Computed values

When CsCl-type PtAl is calculated with r²SCAN, the volume is 14.4 Å³ per atom.
We ran GFN1-xTB (tight binding) on ordered In₀.₂₅Al₀.₇₅P (Pm, no. 6) (at p = 1 GPa) and found that its volume is 22.4 Å³ per atom.